| Formula | Symmetry | System | Method | Remark | Magnetic moment [Bohr magnetons per atom] |
|---|---|---|---|---|---|
| L12-ordered NiPd<sub>3</sub> | - | in the unit cell of Al<sub>3</sub>Ni | LAK | doubtful | 0.53 |
| hexagonal ordered MnSb<sub>0.5</sub>As<sub>0.5</sub> | P-6m2 | - | DFT-r2SCAN | - | 1.61 |